Task: estimate the CAM-B3LYP result for the thallium potassium fluoride TlKF2 (R-3m, #166).
Answer: calculated band gap 7.57 eV

Q: What does evGW@r2SCAN give for ScYN2 (P-3m1)?
A: The calculated band gap is 0.66 eV.

Task: estimate the HSE06 result for stannite-type Cu2CdSiTe4 (-1% uniaxial strain parallel to [100]).
Answer: calculated band gap 1.30 eV

Task: estimate the HSE06 result for MgZnO2 (P4/nmm) (+1.5% uniaxial strain along [100]).
Answer: calculated band gap 3.83 eV
In experiments on Mg0.5Zn0.5O (alloy), the band gap is 4.5 eV (film).

Q: What does LDA give for the potassium sulfide KS8 (I4/mmm, #139)?
A: The calculated band gap is 0.00 eV.

Task: estimate the LDA result for Sr2BN2H (R-3m, #166).
Answer: calculated band gap 2.76 eV

Task: estimate the HSE06 result for Sc3Ru3Ge2Si (P-62m).
Answer: calculated band gap 0.00 eV

Task: estimate the HSE06 result for Sc5Al3N8 (Immm).
Answer: calculated band gap 1.54 eV

Task: estimate the PBEsol result for Mn2CoZn intermetallic (P4mm, #99) (at p = 2.5 GPa) (remark: doubtful).
Answer: calculated band gap 0.00 eV

Q: What does PBEsol give for GaAlAsSb (Pmm2, #25) (remark: doubtful: the gap is so narrow that the bands may be crossed or inverted)?
A: The calculated band gap is 0.11 eV.

Q: What does HSE06 give for LiNa2BN2 (I4/mmm)?
A: The calculated band gap is 2.20 eV.

Q: What does PBEsol+DMFT give for ScNiGa intermetallic (P6_3/mmc, #194)?
A: The calculated band gap is 0.00 eV.

Q: What does HSE06 give for the hafnium niobium molybdenum nitride HfNbMo2N4 (P2/m, #10)?
A: The calculated band gap is 0.00 eV.

Task: estimate the PBEsol result for Mo2GaC MAX phase (P63/mmc) (+1% uniaxial strain along [1-100]).
Answer: calculated band gap 0.00 eV
Experiment gives unstrained Mo2GaC (MAX phase, P63/mmc) a band gap of 0 eV (a metal, no gap).

Q: What does PBEsol give for TaMo7 intermetallic (Cmmm, #65)?
A: The calculated band gap is 0.00 eV.

Q: What does HSE12 give for HfSn2Se6 (C2/m) (on the lattice of TiSn2Se6)?
A: The calculated band gap is 0.97 eV.

Q: What does HSE06 give for GeSi5 (I-4m2, #119) (-1.6% uniaxial strain parallel to [001])?
A: The calculated band gap is 0.90 eV.

Task: estimate the MS2 result for ScRhZn2 intermetallic (I4/mmm, #139).
Answer: calculated band gap 0.00 eV

Task: estimate the HSE06 result for VNi intermetallic (P2_1/m, #11) (-0.8% uniaxial strain parallel to [010]).
Answer: calculated band gap 0.00 eV

Task: estimate the HSE06 result for BaCa3Zn4Ge4 (C2/m) (-1.6% uniaxial strain along [001]).
Answer: calculated band gap 0.00 eV

Task: estimate the HSE06 result for Ti3InAl2 intermetallic (P4/mmm, #123).
Answer: calculated band gap 0.00 eV

Q: What does HSE06 give for In5AsSb4 (I-4m2, #119) (lattice parameters set to Ga5AsSb4 values)?
A: The calculated band gap is 1.10 eV.

Task: estimate the HSE06 result for Ti4O2PSe (P-6m2).
Answer: calculated band gap 0.00 eV

Task: estimate the HSEsol result for SrPd2In intermetallic (P6_3/mmc, #194) (ε = +1% along [11-20], all other strain components zero).
Answer: calculated band gap 0.00 eV